Calculated properties

## AgIn [P4/mmm], +3.6% biaxial strain in the (001) plane
PBE results
calculated band gap Eg: 0.0 eV